Calculated properties

When a shorted capacitor of wurtzite Al0.67Sc0.33N (0001) between Ti-ended TiN(111) electrodes (8 cation planes thick, ordered alloy with zigzag chains of the rarer cation, rock-salt TiN strained to fit the film, abrupt single-domain model, with Mo in place of the metal of the electrode's first plane at its top interface, polarized toward the top interface) is calculated with r²SCAN+rVV10 (remark: not checked against measurements; the electrode is strained by up to 5.6%), the film-center-to-bulk ratio of out-of-plane polarization is 105 %.
We ran r²SCAN+rVV10 on an orthorhombic (Pca2_1) HfO2(001) ferroelectric capacitor with W(110) electrodes at zero bias (8 cation planes thick, bcc W strained to fit the film, abrupt single-domain model, polarization counted from cubic fluorite, with 1/2 O added and 1/2 H added for each outermost cation at its top interface, polarized away from the top interface) (remark: not checked against measurements) and found that its film-center-to-bulk ratio of out-of-plane polarization is 104 %.
When a polar Pca2_1 Hf0.5Zr0.5O2(001) slab between the N faces of two TiN(111) electrodes shorted together (8 cation planes thick, ordered alloy, rock-salt TiN strained to fit the film, abrupt single-domain model, polarization counted from cubic fluorite, with 1/2 O added and 1/2 H added for each outermost cation at its top interface, polarized away from the top interface) is calculated with r²SCAN+rVV10 (remark: not checked against measurements; an electrode reconstructed), the film-center-to-bulk ratio of out-of-plane polarization is 117 %.